First-principles data

Calculations on Sr3ZrRuO7 (I4mm) with AM05 (remark: doubtful: the run may have ended in a false, metastable or unconverged electronic or spin state) yield a density of states within about 0.4 eV of the Fermi level of 0.416 states/eV per atom and a largest spin moment on one atom of 0.000 μB.